compound	space group	case	theory	remark	suppression of the phonon thermal conductivity at room temperature [%]	Δ(1/κ) at room temperature [m K/kW]
3C-SiC	F-43m	Zn on C's site, charge +4, Zn relaxed off the site, like an interstitial beside a vacancy, no free-carrier scattering, 1e20 defects/cm³	PBEsol (partly with r²SCAN force constants) + T-matrix and Boltzmann transport	the same calculation in r2SCAN missed its lab check on dopants that give free carriers; the defect's scattering is probably a little low; may not be converged in the phonon mesh; from a small supercell, whose images affect the defect strongly	68	4.5